Calculated properties

tetragonal Ge₂LaPt₂ (space group No. 139) by PET-OMAD-S (machine-learned potential) -> lowest optical phonon frequency at Γ (imaginary shown as negative) 26.55 cm^-1
stannite-type copper zinc germanium selenide, +2% biaxial strain in the (001) plane by SOGGA -> lowest optical phonon frequency at Γ (imaginary shown as negative) 56.55 cm^-1
Nb3Sc2Zn (space group P4/mmm), on the lattice of Zr3Sc2Zn by hybrid DFT (HSE06) -> lowest optical phonon frequency at Γ (imaginary shown as negative) 85.94 cm^-1
rhombohedral KMg₄Sb₃ (space group No. 166), +1% biaxial strain in the (0001) plane by DFT-PBEsol -> lowest optical phonon frequency at Γ (imaginary shown as negative) 48.56 cm^-1
anti-CdI2-type dititanium oxide by DFT-PBEsol -> lowest optical phonon frequency at Γ (imaginary shown as negative) 163.0 cm^-1
trigonal As₃Ga₂In₄P₃ (space group No. 156), at 1 GPa by hybrid DFT (HSE06) -> lowest optical phonon frequency at Γ (imaginary shown as negative) 33.52 cm^-1
YAu2Si2 (space group I4/mmm), +4.5% shear strain between [110] and [001] by hybrid DFT (HSE06) -> lowest optical phonon frequency at Γ (imaginary shown as negative) 49.25 cm^-1
ZrRh3B (space group Pm-3m) by DFT (r2SCAN) -> lowest optical phonon frequency at Γ (imaginary shown as negative) 123.1 cm^-1